Calculated properties

[DD-PBE0 on HSE06 geometries] monoclinic HfO2 (P21/c), interstitial Ta, charge -2, spin 1/2, about C1 symmetry, nucleus: Hf with 7 O at 2.04 to 2.28 Å, 3.5 Å from the atom with the most spin (remark: hardly checked against measurements for such a metal; this charge is never the stable one; the orbital term is left out, and may be large; the isotropic part lacks core polarization): A_iso(¹⁷⁷Hf) = -9.12 MHz, ¹⁷⁷Hf anisotropic hyperfine parameter b (A∥ = a + 2b) = -0.55 MHz